A two-dimensional (2D) nanosheet of VPbPCl was studied in RPBE (remark: doubtful), where its vacuum work function equals 3.66 eV.

Within DFT (PBE), a two-dimensional (2D) nanosheet of PbGeCTe (-1% biaxial strain in its plane) (remark: doubtful) is found to have a vacuum work function of 3.07 eV.

Within HSE06 hybrid DFT, a sheet of TiTe2 (remark: doubtful: this k-mesh is coarse for a metal) is found to have a vacuum work function of 4.82 eV.

Within DFT-LDA, a two-dimensional (2D) nanosheet of ZrSeTe (on the lattice of TiSeTe) (remark: doubtful) is found to have a vacuum work function of 4.89 eV.

A sheet of NbS2 (on the lattice of HfS2) was studied in DFT (PBE), where its vacuum work function equals 5.48 eV.

A sheet of MoTaSe4 was studied in rev-vdW-DF2, where its vacuum work function equals 5.59 eV.

Within DFT-LDA, a two-dimensional (2D) nanosheet of TaInPCl (remark: doubtful) is found to have a vacuum work function of 4.28 eV.

Within DFT (PBEsol), a two-dimensional (2D) nanosheet of VSSe (remark: doubtful) is found to have a vacuum work function of 4.95 eV.

A two-dimensional (2D) nanosheet of FeSe (+3% biaxial strain in its plane) was studied in DFT (PBE) (remark: doubtful), where its vacuum work function equals 4.50 eV.

Within DFT (PBE), a two-dimensional (2D) nanosheet of MoReS4 is found to have a vacuum work function of 4.49 eV.

Within DFT (PBE), a two-dimensional (2D) nanosheet of WSeTe is found to have a vacuum work function of 4.55 eV.

A sheet of TaTe2 was studied in r2SCAN meta-GGA (remark: doubtful), where its vacuum work function equals 4.50 eV.